Calculated properties

crystal & space group & case & theory & migration barrier for 3D diffusion [eV] & max. E$_{TS}$ over solute jumps [eV] \\
\hline
zinc-blende SeZn & F$\bar{4}$3m & migration of the Cd$_\text{Zn}$–V$_\text{Zn}$ pair, 2- charge state & hybrid DFT (HSE06) & 1.36 & 0.89 \\